Computed values

With r2SCAN+rVV10, we obtain for HNEtMe adsorbed on α-cristobalite SiO2(101) with 4.9 single silanols per nm² (adsorbed as the whole molecule, 0.61 per square nanometre) (remark: at best metastable, as a reacted form is lower in r2SCAN+rVV10) a surface deformation energy of 0.65 eV, an E_def(adsorbate) of 0.03 eV, an adsorbate-surface interaction energy relative to the deformed fragments of -1.67 eV and an Ec^nl contribution to E_ads of -0.24 eV.

Calculations on CF2 adsorbed on TiN(111) whose next N layer is made up entirely of O, with one H per three O, attached to O (adsorbed as the whole molecule, 1.08 per square nanometre) with r2SCAN+rVV10 (remark: an idealized termination; at best metastable, as a reacted form is lower in r2SCAN+rVV10) yield a surface deformation energy of 0.93 eV, an E_def(adsorbate) of 0.16 eV, an adsorbate-surface interaction energy relative to the deformed fragments of -1.92 eV, an Ec^nl contribution to E_ads of -0.23 eV, a zero-point vibrational energy difference upon adsorption of 0.11 eV and a highest adsorbate harmonic frequency of 1087 cm-1.

Calculations on H2O/c-TaN(100), clean surface, distorted (adsorbed as the whole molecule, 0.65 per square nanometre) with r2SCAN+rVV10 (remark: the thin slab distorts; the surface is metastable, as it has a lower form; at best metastable, as a reacted form is lower in r2SCAN+rVV10) yield a surface deformation energy of 0.07 eV, an E_def(adsorbate) of 0.02 eV, an adsorbate-surface interaction energy relative to the deformed fragments of -1.16 eV, an Ec^nl contribution to E_ads of -0.15 eV, a zero-point vibrational energy difference upon adsorption of 0.10 eV and a highest adsorbate harmonic frequency of 3724 cm-1.

Calculations on atomic F adsorbed on Si(111), with one H on each top Si atom (adsorbate loading of 0.87 per nm²) with r2SCAN+rVV10 (remark: a bond of the surface opens) yield a surface deformation energy of 1.85 eV, an adsorbate-surface interaction energy relative to the deformed fragments of -5.19 eV, an Ec^nl contribution to E_ads of -0.06 eV, a zero-point vibrational energy difference upon adsorption of 0.06 eV and a highest adsorbate harmonic frequency of 771 cm-1.

Calculations on the BF3 adsorption complex on an isolated two-dimensional MoS2 single layer (adsorbed as the whole molecule, 0.72 per square nanometre) with r2SCAN+rVV10 yield a surface deformation energy of 0.00 eV, an E_def(adsorbate) of 0.01 eV, an adsorbate-surface interaction energy relative to the deformed fragments of -0.27 eV, an Ec^nl contribution to E_ads of -0.15 eV, a zero-point vibrational energy difference upon adsorption of 0.01 eV and a highest adsorbate harmonic frequency of 1437 cm-1.

Calculations on SiH2(NEt2)2 adsorbed on Ru(0001), with a quarter layer of O in hcp hollows (2×2) (adsorbed as the whole molecule, 0.57 per square nanometre) with r2SCAN+rVV10 (remark: partly dissociated, with a bond stretched by over 18%; at best metastable, as a reacted form is lower in r2SCAN+rVV10; a bond of the surface opens) yield a surface deformation energy of 1.09 eV, an E_def(adsorbate) of 2.04 eV, an adsorbate-surface interaction energy relative to the deformed fragments of -5.67 eV and an Ec^nl contribution to E_ads of -1.16 eV.

Calculations on octafluorocyclobutane adsorbed on Si0.5Ge0.5(100)-(2×1), with one Cl on each dimer atom (coverage 0.82 per nm², intact) with r2SCAN+rVV10 (remark: one random arrangement of the alloy) yield a surface deformation energy of 0.00 eV, an E_def(adsorbate) of 0.00 eV, an adsorbate-surface interaction energy relative to the deformed fragments of -0.26 eV and an Ec^nl contribution to E_ads of -0.20 eV.

With r2SCAN+rVV10, we obtain for HNMe2 adsorbed on fluorinated monoclinic HfO2(001), with 7.6 bridging F per nm² (adsorbed as the whole molecule, 0.95 per square nanometre) (remark: one of several forms of this termination; the surface is metastable, as it has a lower form) a surface deformation energy of 0.32 eV, an E_def(adsorbate) of 0.04 eV, an adsorbate-surface interaction energy relative to the deformed fragments of -2.16 eV and an Ec^nl contribution to E_ads of -0.33 eV.

Calculations on RuO4 on fluorinated monoclinic ZrO2(-111) with 18.0 F/nm² (adsorbed as the whole molecule, 0.75 per square nanometre) with r2SCAN+rVV10 (remark: the surface is metastable, as it has a lower form) yield a surface deformation energy of 0.27 eV, an E_def(adsorbate) of 0.03 eV, an adsorbate-surface interaction energy relative to the deformed fragments of -0.97 eV, an Ec^nl contribution to E_ads of -0.34 eV, a zero-point vibrational energy difference upon adsorption of 0.03 eV and a highest adsorbate harmonic frequency of 1001 cm-1.

With r2SCAN+rVV10, we obtain for MeSH adsorbed on β-Si3N4(0001) with 6.0 F and 6.0 NH per nm² (adsorbed as the whole molecule, 0.67 per square nanometre) a surface deformation energy of 0.03 eV, an E_def(adsorbate) of 0.00 eV, an adsorbate-surface interaction energy relative to the deformed fragments of -0.48 eV, an Ec^nl contribution to E_ads of -0.20 eV, a zero-point vibrational energy difference upon adsorption of 0.04 eV and a highest adsorbate harmonic frequency of 3146 cm-1.

Calculations on Pt(MeCp)Me3 adsorbed on bare bixbyite In2O3(111) (adsorbed as the whole molecule, 0.56 per square nanometre) with r2SCAN+rVV10 yield a surface deformation energy of 0.08 eV, an E_def(adsorbate) of 0.07 eV, an adsorbate-surface interaction energy relative to the deformed fragments of -1.44 eV and an Ec^nl contribution to E_ads of -0.58 eV.

With r2SCAN+rVV10, we obtain for dicobalt hexacarbonyl tert-butylacetylene adsorbed on a free monolayer of WSe2 (adsorbed as the whole molecule, 0.66 per square nanometre) a surface deformation energy of 0.00 eV, an E_def(adsorbate) of 0.01 eV, an adsorbate-surface interaction energy relative to the deformed fragments of -0.78 eV and an Ec^nl contribution to E_ads of -0.67 eV.

Calculations on CF3COOH adsorbed on hydroxylated α-Al2O3(0001), with 15.3 bridging OH per nm² (coverage 0.73 per nm², intact) with r2SCAN+rVV10 (remark: partly dissociated, with a bond stretched by over 18%) yield a surface deformation energy of 0.29 eV, an E_def(adsorbate) of 0.84 eV, an adsorbate-surface interaction energy relative to the deformed fragments of -2.31 eV and an Ec^nl contribution to E_ads of -0.21 eV.

With r2SCAN+rVV10, we obtain for Pt(MeCp)Me3 adsorbed on bare Cu(111) (adsorbed as the whole molecule, 1.14 per square nanometre) a surface deformation energy of 0.02 eV, an E_def(adsorbate) of 0.03 eV, an adsorbate-surface interaction energy relative to the deformed fragments of -0.98 eV and an Ec^nl contribution to E_ads of -0.61 eV.

With r2SCAN+rVV10, we obtain for EtOH adsorbed on bare α-MoO3(010) (coverage 0.77 per nm², intact) a surface deformation energy of 0.03 eV, an E_def(adsorbate) of 0.01 eV, an adsorbate-surface interaction energy relative to the deformed fragments of -0.45 eV and an Ec^nl contribution to E_ads of -0.20 eV.

With r2SCAN+rVV10, we obtain for SiMe2Cl2 adsorbed on bare NiAl(110) (adsorbed as the whole molecule, 1.08 per square nanometre) (remark: at best metastable, as a reacted form is lower in r2SCAN+rVV10) a surface deformation energy of 0.00 eV, an E_def(adsorbate) of 0.00 eV, an adsorbate-surface interaction energy relative to the deformed fragments of -0.42 eV and an Ec^nl contribution to E_ads of -0.30 eV.